Relaxed structures from a DFT study of the Mo vacancy on Si-terminated C11b MoSi2(112)

They can include metastable forms and reference structures, such as a clean host or a free molecule. Learned potentials proposed many of the starting structures, and made any amorphous part.

A slab (Mo59Si150), relaxed in r2SCAN with the first 90 atoms held:
209
Lattice="13.5521 13.584 0 -13.5521 9.056 0 0 0 24" pbc="T T F"
Si -1.136 2.264 6.5
Si -5.653 6.792 6.5
Si -1.136 6.792 6.5
Si 3.382 6.792 6.5
Si -10.17 11.32 6.5
Si -5.653 11.32 6.5
Si -1.136 11.32 6.5
Si 3.382 11.32 6.5
Si 7.899 11.32 6.5
Si -5.653 15.848 6.5
Si -1.136 15.848 6.5
Si 3.382 15.848 6.5
Si 7.899 15.848 6.5
Si -1.136 20.376 6.5
Si 3.382 20.376 6.5
Si -2.29 4.528 7.168
Si 2.228 4.528 7.168
Si -11.325 9.056 7.168
Si -6.807 9.056 7.168
Si -2.29 9.056 7.168
Si 2.228 9.056 7.168
Si 6.745 9.056 7.168
Si -6.807 13.584 7.168
Si -2.29 13.584 7.168
Si 2.228 13.584 7.168
Si 6.745 13.584 7.168
Si 11.262 13.584 7.168
Si -2.29 18.112 7.168
Si 2.228 18.112 7.168
Si 6.745 18.112 7.168
Mo 1.113 2.264 7.814
Mo -7.921 6.792 7.814
Mo -3.404 6.792 7.814
Mo 1.113 6.792 7.814
Mo 5.631 6.792 7.814
Mo -7.921 11.32 7.814
Mo -3.404 11.32 7.814
Mo 1.113 11.32 7.814
Mo 5.631 11.32 7.814
Mo 10.148 11.32 7.814
Mo -3.404 15.848 7.814
Mo 1.113 15.848 7.814
Mo 5.631 15.848 7.814
Mo 10.148 15.848 7.814
Mo 1.113 20.376 7.814
Si -0.001 0 8.459
Si -4.518 4.528 8.459
Si -0.001 4.528 8.459
Si 4.516 4.528 8.459
Si -9.036 9.056 8.459
Si -4.518 9.056 8.459
Si -0.001 9.056 8.459
Si 4.516 9.056 8.459
Si 9.034 9.056 8.459
Si -4.518 13.584 8.459
Si -0.001 13.584 8.459
Si 4.516 13.584 8.459
Si 9.034 13.584 8.459
Si -0.001 18.112 8.459
Si 4.516 18.112 8.459
Si -1.155 2.264 9.128
Si -5.672 6.792 9.128
Si -1.155 6.792 9.128
Si 3.362 6.792 9.128
Si -10.19 11.32 9.128
Si -5.672 11.32 9.128
Si -1.155 11.32 9.128
Si 3.362 11.32 9.128
Si 7.88 11.32 9.128
Si -5.672 15.848 9.128
Si -1.155 15.848 9.128
Si 3.362 15.848 9.128
Si 7.88 15.848 9.128
Si -1.155 20.376 9.128
Si 3.362 20.376 9.128
Mo -2.269 4.528 9.773
Mo 2.248 4.528 9.773
Mo -11.304 9.056 9.773
Mo -6.787 9.056 9.773
Mo -2.269 9.056 9.773
Mo 2.248 9.056 9.773
Mo 6.765 9.056 9.773
Mo -6.787 13.584 9.773
Mo -2.269 13.584 9.773
Mo 2.248 13.584 9.773
Mo 6.765 13.584 9.773
Mo 11.283 13.584 9.773
Mo -2.269 18.112 9.773
Mo 2.248 18.112 9.773
Mo 6.765 18.112 9.773
Si 1.107 2.263 10.399
Si -7.923 6.79 10.403
Si -3.4 6.785 10.416
Si 1.117 6.788 10.414
Si 5.636 6.788 10.414
Si -7.926 11.321 10.396
Si -3.396 11.317 10.41
Si 1.118 11.315 10.415
Si 5.636 11.315 10.415
Si 10.15 11.316 10.41
Si -3.4 15.844 10.416
Si 1.118 15.84 10.416
Si 5.636 15.839 10.415
Si 10.15 15.843 10.412
Si 1.112 20.377 10.4
Si -0.003 0.002 11.106
Si -4.542 4.528 11.088
Si -0.028 4.533 11.087
Si 4.496 4.537 11.088
Si -9.068 9.056 11.09
Si -4.532 9.056 11.082
Si -0.025 9.054 11.092
Si 4.493 9.055 11.091
Si 9.009 9.053 11.094
Si -4.545 13.585 11.091
Si -0.024 13.581 11.093
Si 4.495 13.579 11.091
Si 9.014 13.584 11.095
Si -0.026 18.109 11.093
Si 4.499 18.102 11.094
Mo -1.14 2.271 11.731
Mo -5.673 6.8 11.739
Mo -1.146 6.792 11.733
Mo 3.374 6.794 11.737
Mo -10.179 11.344 11.705
Mo -5.662 11.32 11.713
Mo -1.145 11.319 11.738
Mo 3.375 11.32 11.738
Mo 7.894 11.321 11.739
Mo -5.663 15.845 11.743
Mo -1.142 15.849 11.738
Mo 3.376 15.84 11.737
Mo 7.892 15.849 11.737
Mo -1.139 20.378 11.733
Mo 3.378 20.372 11.726
Si -2.295 4.519 12.317
Si 2.219 4.523 12.321
Si -2.295 9.039 12.32
Si 2.224 9.041 12.315
Si 6.742 9.039 12.319
Si -11.258 9.059 12.312
Si -6.755 9.062 12.327
Si -6.819 13.546 12.331
Si -2.297 13.571 12.312
Si 2.224 13.567 12.316
Si 6.745 13.573 12.317
Si 11.271 13.579 12.315
Si -2.292 18.1 12.316
Si 2.228 18.068 12.3
Si 6.745 18.101 12.317
Si 1.099 2.297 13.14
Si -7.947 6.774 13.148
Si -7.946 11.299 13.09
Si 1.124 20.413 13.112
Si -3.382 2.284 13.203
Si -3.393 6.804 13.21
Si 1.121 6.811 13.182
Si 5.633 6.807 13.177
Si -3.37 11.342 13.191
Si 1.123 11.341 13.192
Si 5.643 11.342 13.186
Si 10.169 11.345 13.188
Si -3.391 15.867 13.186
Si 1.126 15.867 13.196
Si 5.641 15.869 13.189
Mo -4.568 4.525 13.63
Mo -0.062 4.537 13.637
Mo 4.448 4.508 13.644
Mo -4.563 9.054 13.616
Mo -0.052 9.054 13.641
Mo 4.462 9.054 13.646
Mo 8.983 9.06 13.647
Mo -4.587 13.576 13.644
Mo -0.06 13.584 13.644
Mo 4.467 13.587 13.644
Mo 8.989 13.589 13.647
Mo 13.527 13.591 13.641
Mo -0.045 18.129 13.642
Mo 4.461 18.113 13.642
Si -1.117 2.326 14.316
Si 3.401 6.846 14.314
Si -5.68 6.888 14.332
Si -1.128 6.856 14.311
Si -10.044 7.029 14.342
Si -10.215 11.345 14.285
Si -5.586 11.33 14.282
Si -1.119 11.372 14.323
Si 3.401 11.394 14.32
Si 7.921 11.396 14.318
Si -5.625 15.922 14.324
Si -1.114 15.925 14.322
Si 3.407 15.921 14.329
Si 7.91 15.915 14.317
Si -1.101 20.458 14.317
Si -11.265 9.194 14.705
Si -7.09 9.412 14.717
Si 2.139 9.386 14.746
Si -2.383 13.909 14.743
Si 2.137 13.915 14.745
Si 11.212 13.851 14.748
Si -2.367 18.432 14.748
Si 2.168 18.545 14.672
Si -6.863 4.781 14.755
Si -2.373 4.803 14.763
Si 2.136 4.83 14.763
Si -2.386 9.332 14.765
Si 6.654 9.396 14.751
Si 6.664 13.881 14.754
Si -6.92 13.97 14.759
